Task: estimate the r2SCAN result for Zr₉Re₄B (P6₃/mmc, No. 194).
Answer: mean Bader basin volume V_Bader of Zr 17.6 Å^3, mean Bader basin volume V_Bader of Re 23.2 Å^3 and mean Bader basin volume V_Bader of B 19.6 Å^3

Task: estimate the r2SCAN result for Hf2FeNi9 (P4/mmm).
Answer: Fe magnetic moment 3.32 μB

Task: estimate the r²SCAN+rVV10 result for C₁₃H₁₀F₃NO₂ (P1̄, No. 2).
Answer: me* 13.00 m₀

Task: estimate the r2SCAN result for ErRh₃B₂ (P6/mmm, No. 191).
Answer: nearest-neighbour bond length d(Rh–B) 2.20 Å and nearest-neighbour bond length d(Er–B) 3.10 Å

Task: estimate the r2SCAN result for Sc₂Mn₃Ru (P6₃/mmc, No. 194).
Answer: magnitude of CQ(Mn) 29.5 MHz, maximum manganese nuclear quadrupole resonance (NQR) frequency 8.09 MHz, zz component of the Ru electric-field-gradient tensor in its principal axis system -6.55 ×10²¹ V/m², EFG asymmetry parameter η at the Ru site 0.95, magnitude of CQ(Ru) 72.9 MHz and maximum ruthenium nuclear quadrupole resonance (NQR) frequency 19.4 MHz

Task: estimate the r2SCAN result for CaPb₃ (Pm3̄m, No. 221).
Answer: zz component of the Ca electric-field-gradient tensor in its principal axis system 0.00 ×10²¹ V/m², zz component of the Pb electric-field-gradient tensor in its principal axis system 27.0 ×10²¹ V/m² and EFG asymmetry parameter η at the Pb site 0.00

Q: What does r2SCAN give for HfNiPdIn (F4̄3m, No. 216)?
A: The real part of the dielectric constant at a wavelength of 633 nm is 0.73 and the optical dielectric constant (imaginary part, 633 nm) is 14.

Task: estimate the r2SCAN result for Hf2NiAg3 (P4mm).
Answer: mean atomic volume 17.3 Å3/atom

Q: What does r²SCAN+rVV10 shifted to the HSE06 gap give for CsTb₂Ag₃Te₅ (Cmcm, No. 63) (remark: 4f levels left out)?
A: The calculated onset energy in excess of the band gap Eg is 0.47 eV, the direct optical absorption onset E_onset at 10 μm⁻¹ is 2.51 eV, the direct absorption coefficient at 589 nm is 1.5 per μm and the limiting efficiency of a 0.5-micrometre-thick solar cell based on the direct absorption spectrum is 16.5 %.

Task: estimate the r2SCAN result for Ba₇Ti₂Ta₄O₂₁ (R3̄m, No. 166).
Answer: mean atomic volume 14.0 Å3/atom

Q: What does r2SCAN give for Rh₂ZnSn₄ (R3̄m, No. 166)?
A: The bulk resistivity times mean free path along the axis where the product is largest is 31.6 ×10⁻¹⁶ Ω m².

Q: What does r²SCAN+rVV10 give for Ba₃MnAmS₆ (R3̄c, No. 167)?
A: The E_form is -2.05 eV per atom.